DFT results

Rb₄Mg₄Bi₃As [I4mm] was studied in PET-OMat-S (machine-learned potential), where its Voigt–Reuss–Hill shear modulus equals 11.93 GPa, its VRH Young's modulus equals 29.15 GPa, its maximum phonon frequency at Γ (simulation cell) equals 248.4 cm⁻¹, its enthalpy of mixing ΔH_mix from the P4/nmm end members RbMgAs and RbMgBi equals 12.33 meV atom⁻¹, its ν_H equals 0.222 and its polycrystalline longitudinal sound velocity equals 2.739 km s⁻¹. Within LDA, the As_P defect in palladium triphosphide [Im3̄] (site fraction 1/24) (remark: doubtful: it includes the strain energy of another functional's geometry) is found to have a substitutional energy of 0.3 eV. A (100)-oriented film of Ru₃CoAl₄ (slab thickness ca. 8 Å, Miller indices {110} in the underlying cubic lattice, Ni substitution at the outermost Al positions) was studied in GGA-PBEsol (remark: doubtful), where its WF equals 5.1 eV. The Se_Ge defect in thortveitite-type scandium pyrogermanate [C2/m] (site fraction 1/8) was studied in r²SCAN, where its substitutional energy equals 4.9 eV. Within HSE, a (010)-oriented film of Pt₅In (ca. 12 Å thick) is found to have a near-Fermi-level density of states (DOS, window half-width ≈ 0.2 eV) of 0.627 states/eV per atom. Within PET-OMat-S (machine-learned potential), the Pb_In defect in Ti₂In [I4/mmm] (site fraction 1/9) is found to have a substitutional energy of 0.4 eV. Within GGA-PBEsol, a neutral Ti-on-Si antisite in TiRuSi [Pnma] (24-atom cell) (remark: doubtful: the average over energy may be far from the value at the Fermi level itself, and can even change the other way) is found to have a near-Fermi-level density of states (DOS, window half-width ≈ 0.4 eV) of 0.666 states/eV per atom. Within GAM, the neutral Co_Pd defect (next to 10 Co and 2 Pd) in Co₅Pd₃ [I4/mmm] (32-site supercell) is found to have a near-Fermi-level density of states (DOS, window half-width ≈ 0.4 eV) of 1.155 states/eV per atom, a spin polarization P close to the Fermi level of -77.85 %, a total magnetic moment per cell of 43.5 μ_B and a maximum local spin moment of 1.988 μ_B. Within r²SCAN, the neutral V_Ru defect in ordered RuGe₀.₅Sn₀.₅ [P4/mmm] (32-site supercell) is found to have a mean radial shift ⟨Δr⟩ of the defect's first neighbours (negative if inward) of -0.031 Å and a maximum host-atom displacement of 0.088 Å. Within SCAN+rVV10, the (111) surface of CoPt3 [Pm-3m] (8.8 Å film) is found to have a WF of 5.4 eV. A neutral O vacancy (site 4 of 4) in KLuW2O8 [C2/c] (24-atom cell) was studied in r²SCAN, where its maximum host-atom displacement equals 0.164 Å. Within AM05, the Ru_Y defect in Y₂C₃N₆ [C2/m] (site fraction 1/6) is found to have a total magnetic moment per cell of 1 μ_B and a maximum local spin moment of 0.701 μ_B. the (112̄0) CaYPt₄Sn₂ surface [P6̄m2] (6.8 Å thick film) was studied in r²SCAN, where its E_surf equals 1.2 J m-2. The Hf_Ti defect in Ti₂In₅ [P4/mbm] (site fraction 1/8) was studied in HSE, where its substitutional energy equals -0.1 eV. Within GGA-PBEsol, the (101) Mg₂Pt₄Pd₂B surface [I4/mmm] (18.6 Å thick film) is found to have an E_surf of 1.8 J m-2. Sr₂In₃ [Fdd2] was studied in PET-OMAD-S (machine-learned potential), where its ΔE_f equals -0.5 eV per atom.